With PBEsol, we obtain for β-caesium chloride (-1% biaxial strain parallel to (001)) a strain energy of 1.206 meV/atom and an avg. in-plane stress (+ = tension) of -0.411 GPa.
Calculations on monoclinic ZrWS2Se2 [Pm, #6] with PBE+D3(BJ) yield a DOS near EF (about ±0.4 eV) of 0.239 states/eV per atom.
Calculations on MnFeCoNi [P2/m] (-1.5% biaxial strain in the (001) plane) with PBE yield a unit-cell parameter a of 4.295 Å, a unit-cell parameter b of 2.436 Å, a unit-cell parameter c of 4.371 Å, a density of 8.813 g cm⁻³, a ⟨dNN⟩ of 2.436 Å and a distance from manganese to the closest atom in its first coordination shell of 2.436 Å.
With PBEsol, we obtain for monoclinic PtNi3GeSi3 [Pm, #6] (under biaxial strain of +1.5% in the (001) plane, other dimensions fixed) a ⟨dNN⟩ of 2.322 Å, a distance from platinum to the closest atom in its first coordination shell of 2.381 Å and a longest Pt bond length in the first coordination shell of 2.851 Å.